compound & system & theory & remark & isotropic ¹¹⁵In hyperfine coupling [MHz] & principal ¹¹⁵In hyperfine value (smallest in size) [MHz] & principal ¹¹⁵In hyperfine value (middle in size) [MHz] & principal ¹¹⁵In hyperfine value (largest in size) [MHz] \\
\hline
InGaZnO$_{4}$ in the amorphous phase & In atom (neighbours O at 2.07, 2.10, 2.30, 2.34 and 2.61 Å; nearest metal Ga at 3.04 Å; 2.12 Å from the defect) with the most spin in its sphere at an O vacancy holding two H (charge +1; as H2; the missing O was bonded to 2 In and 1 Ga; nearest metals In at 2.1 Å, Ga at 2.3 Å, In at 3.0 Å, Ga at 3.7 Å and Ga at 3.8 Å) & LAK on r2SCAN geometries & not checked against measurements; a learned potential made the glass; it may ionize in a larger cell; the isotropic part lacks core polarization; this form is never the stable one in HSE06 & 6405 & 6316 & 6320 & 6578 \\